- (100) AgCl surface, top Ag atom (originally bonded to 4 Cl) carrying 1 Br (the surface has 1 Cl fewer), in-plane supercell area: 1.81 nm2: r²SCAN+rVV10 (remark: the whole slab distorted, so it may not be the real surface) Ag Bader charge 0.56 e, outward relaxation of the Ag atom -0.04 Å, shortest Ag–surface bond length 2.59 Å, remaining surface coordination of the Ag atom, ligands excluded 2
- CaF2 (space group Fm-3m), interstitial Ag: r²SCAN (remark: this charge state isn't settled) Bader charge of the Ag atom in charge state +3 1.42 e